Calculated properties

## LuScO3 in P3m1, Pb substituting for Sc, 1 in 6
TPSS results
remark: doubtful
net spin magnetic moment per cell: 0.125 μ_B
maximum spin magnetic moment on a single atom: 0.035 μ_B

## Ba$_{2}$ScTaO$_{6}$ in #25, neutral H at an interstitial site (H$_{\mathrm{i}}$), 30-atom host supercell
DFT-PBE results
remark: doubtful
net spin magnetic moment per cell: 0.166 μ_B
maximum spin magnetic moment on a single atom: 0.042 μ_B

## ScIn3O6 in R3, Cd substituting for Sc, 1 in 4
DFT-PBEsol results
net spin magnetic moment per cell: 1 μ_B
maximum spin magnetic moment on a single atom: 0.104 μ_B

## ordered MoS$_{1.5}$Se$_{0.5}$ in #187, Fe-on-Mo substitution (Fe$_{\mathrm{Mo}}$) (site 1 of 3), 1 out of 12
DFT-PBEsol results
net spin magnetic moment per cell: 0.000 μ_B
maximum spin magnetic moment on a single atom: 0.000 μ_B

## rutile SnO2 in P42/mnm, P substituting for O, 1 in 16
DFT-PBEsol results
net spin magnetic moment per cell: 0.969 μ_B
maximum spin magnetic moment on a single atom: 0.367 μ_B

## ordered Al$_{0.75}$Ga$_{0.25}$N in #221, S-on-N substitution (S$_{\mathrm{N}}$) (next to 6 Al), 1 out of 16
DFT-PBEsol results
remark: doubtful
net spin magnetic moment per cell: 0.344 μ_B
maximum spin magnetic moment on a single atom: 0.017 μ_B

## LiAgCl$_{2}$ in #31, neutral interstitial Cl (Cl$_{\mathrm{i}}$), biaxially strained by +0.5% in the (001) plane, cell of 32 atoms
DFT-r2SCAN results
net spin magnetic moment per cell: 1 μ_B
maximum spin magnetic moment on a single atom: 0.233 μ_B

## t-barium tetrafluorostannate, neutral F vacancy (V$_{\mathrm{F}}$) (next to 4 Ba), 24-atom host supercell
rev-vdW-DF2 results
remark: doubtful: the moment doesn't fit the electron count, so bands are partly filled on this k-mesh
net spin magnetic moment per cell: 0.555 μ_B
maximum spin magnetic moment on a single atom: 0.080 μ_B

## ordered AlP$_{0.75}$As$_{0.25}$ in #6, neutral antisite Al on the P sublattice (Al$_{\mathrm{P}}$) (site 1 of 3), 32-atom host supercell
DFT-r2SCAN results
net spin magnetic moment per cell: 1.999 μ_B
maximum spin magnetic moment on a single atom: 0.182 μ_B

## GeSi$_{2}$N$_{4}$ in #9, neutral N vacancy (V$_{\mathrm{N}}$) (site 1 of 4), 28-atom host supercell
DFT-PBE results
net spin magnetic moment per cell: 1 μ_B
maximum spin magnetic moment on a single atom: 0.207 μ_B

## K2Sb2Al2O7 in P-3m1, Si substituting for Sb, 1 in 4
DFT-PBEsol results
net spin magnetic moment per cell: 1 μ_B
maximum spin magnetic moment on a single atom: 0.227 μ_B

## Na3OCl in Pm-3m, neutral Na vacancy, 35-atom cell
BLYP results
net spin magnetic moment per cell: 1 μ_B
maximum spin magnetic moment on a single atom: 0.320 μ_B

## Sr$_{3}$ZrTiRuO$_{9}$ in #156, La-on-Sr substitution (La$_{\mathrm{Sr}}$) (site 2 of 3), with 11.1% lanthanum
HSEsol results
net spin magnetic moment per cell: 5 μ_B
maximum spin magnetic moment on a single atom: 1.013 μ_B

## ordered Ge$_{0.375}$Si$_{0.625}$ in #38, neutral Ge vacancy (V$_{\mathrm{Ge}}$) (site 1 of 2), biaxially strained by +4.5% in the (001) plane, cell of 32 atoms
MS2 results
remark: doubtful
net spin magnetic moment per cell: 0.444 μ_B
maximum spin magnetic moment on a single atom: 0.079 μ_B

## GaN (gallium nitride) in #186, neutral interstitial N (N$_{\mathrm{i}}$), biaxially strained by +3.6% in the (0001) plane, cell of 36 atoms
DFT (LDA) results
net spin magnetic moment per cell: 1 μ_B
maximum spin magnetic moment on a single atom: 0.372 μ_B

## ordered NaTa$_{0.5}$Nb$_{0.5}$O$_{3}$ in #148, neutral Nb vacancy (V$_{\mathrm{Nb}}$), 40-atom host supercell
DFT (LDA) results
net spin magnetic moment per cell: 5 μ_B
maximum spin magnetic moment on a single atom: 0.588 μ_B

## tetragonal strontium hafnate, Sc-on-Hf substitution (Sc$_{\mathrm{Hf}}$), 1 out of 8
PBEsol+U results
remark: doubtful: the moment doesn't fit the electron count, so bands are partly filled on this k-mesh
net spin magnetic moment per cell: 0.734 μ_B
maximum spin magnetic moment on a single atom: 0.054 μ_B

## kyanite (Al$_{2}$SiO$_{5}$) in #2, neutral Al vacancy (V$_{\mathrm{Al}}$) (site 3 of 4), 32-atom host supercell
DFT-r2SCAN results
net spin magnetic moment per cell: 3 μ_B
maximum spin magnetic moment on a single atom: 0.459 μ_B

## rhombohedral barium titanate, neutral Ba vacancy (V$_{\mathrm{Ba}}$), biaxially strained by -1.6% in the (0001) plane, cell of 35 atoms
PBEsol+U results
net spin magnetic moment per cell: 2 μ_B
maximum spin magnetic moment on a single atom: 0.118 μ_B

## InNbO$_{4}$ (indium niobate) in #13, Ti-on-Nb substitution (Ti$_{\mathrm{Nb}}$), 1 out of 4
DFT-PBEsol results
net spin magnetic moment per cell: 1 μ_B
maximum spin magnetic moment on a single atom: 0.120 μ_B

## Ga3AlP3As in R3m, neutral P vacancy (site 3 of 3), 32-atom cell
PBE+D3(BJ) results
remark: doubtful
net spin magnetic moment per cell: 0.105 μ_B
maximum spin magnetic moment on a single atom: 0.022 μ_B

## ordered MoS$_{0.5}$Se$_{0.5}$Te in #156, Fe-on-Mo substitution (Fe$_{\mathrm{Mo}}$) (next to 6 Te), 1 out of 8
vdW-DF-C09 results
net spin magnetic moment per cell: 2 μ_B
maximum spin magnetic moment on a single atom: 1.998 μ_B

## GaBP$_{2}$ in #156, Se-on-P substitution (Se$_{\mathrm{P}}$) (next to 3 B and 1 Ga), +0.5% biaxial strain in the (0001) plane, 1/18 doping
DFT-PBEsol results
remark: doubtful
net spin magnetic moment per cell: 0.329 μ_B
maximum spin magnetic moment on a single atom: 0.024 μ_B

## CaMgF$_{4}$ in #109, Au-on-Ca substitution (Au$_{\mathrm{Ca}}$), 1 out of 4
PBE+D3 results
net spin magnetic moment per cell: 1 μ_B
maximum spin magnetic moment on a single atom: 0.647 μ_B

## Al4TeSeS2 in P3m1, Cl substituting for S (site 1 of 2), 1 in 8
PBE+D3(BJ) results
remark: doubtful
net spin magnetic moment per cell: 0.126 μ_B
maximum spin magnetic moment on a single atom: 0.006 μ_B

## Si$_{6}$CN$_{7}$ in #1, middle one of the dopant pairs
DFT-PBEsol results
remark: doubtful
net spin magnetic moment per cell: 2 μ_B

## Mg$_{2}$Zn$_{5}$O$_{7}$ in #160, Ag-on-Zn substitution (Ag$_{\mathrm{Zn}}$) (site 5 of 5), 1 out of 15
DFT-r2SCAN results
remark: doubtful: the moment doesn't fit the electron count, so bands are partly filled on this k-mesh
net spin magnetic moment per cell: 0.754 μ_B
maximum spin magnetic moment on a single atom: 0.220 μ_B

## InGaAl4N6 in No. 8, S incorporated on the N sublattice (SN) (site 5 of 6), S doping level: 8.33%
DFT-PBE results
remark: doubtful
net spin magnetic moment per cell: 0.457 μ_B
maximum spin magnetic moment on a single atom: 0.054 μ_B

## ordered In$_{0.25}$Ga$_{0.75}$Se$_{0.5}$S$_{0.5}$ in #156, Si-on-Ga substitution (Si$_{\mathrm{Ga}}$) (next to 1 Ga and 3 S), 1 out of 12
PBE+D3(BJ) results
remark: doubtful
net spin magnetic moment per cell: 0.099 μ_B
maximum spin magnetic moment on a single atom: 0.008 μ_B

## paraelectric SbSI in Pnma, Si substituting for Sb, 1 in 8
rev-vdW-DF2 results
net spin magnetic moment per cell: 0.999 μ_B
maximum spin magnetic moment on a single atom: 0.228 μ_B

## zinc-blende GaSb in F-43m, Cd substituting for Ga, 12.5% Cd
DFT-r2SCAN results
remark: doubtful
net spin magnetic moment per cell: 0.407 μ_B
maximum spin magnetic moment on a single atom: 0.038 μ_B

## BiSbSeTe$_{2}$, neutral Bi vacancy (V$_{\mathrm{Bi}}$) (next to 4 Se and 2 Te) in a sheet, 20-atom host supercell
DFT-PBE results
remark: doubtful: the moment doesn't fit the electron count, so bands are partly filled on this k-mesh
net spin magnetic moment per cell: 0.521 μ_B
maximum spin magnetic moment on a single atom: 0.045 μ_B